Crystal & Space group & System & expt. & Theory & Remark & Result \\
\hline
ordered Sn$_{0.25}$Ge$_{0.5}$Si$_{0.25}$O$_{2}$ & Imm2, orthorhombic & - & - & MACE-MPA-0 (machine-learned potential) & - & enthalpy of formation -2.0 eV atom⁻¹ \\
LiScZr$_{2}$O$_{6}$ & C2/m, monoclinic & - & - & DFT-LDA & - & atomic volume 14 Å³ per atom \\
ordered LiZn$_{0.5}$Cd$_{0.5}$P & P$\bar{4}$m2, tetragonal & +2% uniaxial strain along [100] & - & DFT (PBE) & - & E$_{strained}$ − E$_{unstrained}$ 2.125 meV/atom; uniaxial stress σ (positive in tension) 1.996 GPa \\
ordered InP$_{0.25}$As$_{0.75}$ & P$\bar{4}$3m, cubic & +0.8% uniaxial strain along [111] & - & r2SCAN meta-GGA & - & atomic volume 28 Å³ per atom \\
Pd$_{6}$GeSi$_{2}$ & P$\bar{6}$2m, hexagonal & - & - & DFT (PBE) & - & electronic density of states near the Fermi level (within about 0.2 eV) 0.197 states/eV per atom \\
cubic AlSb & - & +3% biaxial strain in the (001) plane & - & PET-MAD-S 1.6 (machine-learned potential) & - & frequency of the lowest Γ-point optical mode (negative values denote imaginary frequencies) 293.9 cm^-1 \\
K$_{2}$TaBiO$_{6}$ & P4/mmm, tetragonal & - & - & MACE-MPA-0 (machine-learned potential) & - & Hill shear modulus 80.12 GPa; E$_{VRH}$ 193.7 GPa \\
CoMn & R$\bar{3}$m, rhombohedral & +1.2% shear strain between [11-20] and [0001] & - & DFT (PBEsol) & - & nearest-neighbor distance averaged over all atoms 2.413 Å; shortest Co nearest-neighbour distance 2.413 Å; longest Co–neighbour distance in the first coordination sphere 2.444 Å \\
bcc Al & - & - & Al (Fm-3m): band gap = 0 eV (a metal, no gap) & rSCAN & - & calculated band gap 0.0 eV \\
ordered KBr$_{0.5}$I$_{0.5}$ & P4/mmm, tetragonal & - & - & DFT (PBE) & - & stiffness matrix element C13 4.32 GPa; stiffness matrix element C33 26.93 GPa; stiffness matrix element C44 4.31 GPa \\
Janus SnSSe & - & - & - & PBE+D3(BJ) & without LO-TO splitting & maximum zone-center phonon frequency (no LO-TO splitting) 307 cm^-1 \\
Pd$_{2}$BC$_{2}$ & I4/mmm, tetragonal & - & - & DFT (PBE) & - & atomic volume 12 Å³ per atom \\